Calculated properties

revPBE predicts that Zn4SSe2Te (P3m1) has a calculated minimum direct band gap of 0.504 eV.